compound  case  functional  remark  segregation energy relative to a substitutional site in bulk WSi2 (negative = favorable segregation) [eV]
C11b WSi2 with Sn substituted on Si sites at the (112)[1-10] symmetric tilt grain boundary  Si substitutional site, 2.8 Å off the boundary plane, 1 solute/0.82 nm²  r2SCAN  not checked against measurements  -0.32
Ti replacing Si at the coincidence heterointerface of the tetragonal polymorph of WSi2, (110) face, and the N-terminated (111) face of TiN  substituting for Si 0.1 Å from the interface plane, towards the TiN, one solute atom per 0.71 nm², matched at 4:9 surface cells, rotated by 0.2°, TiN strained by 1.2% and 0.4%  r2SCAN  not checked against measurements; an idealized interface, with no sites tried inside the TiN; the solute relaxes over 1 Å off that site  -2.57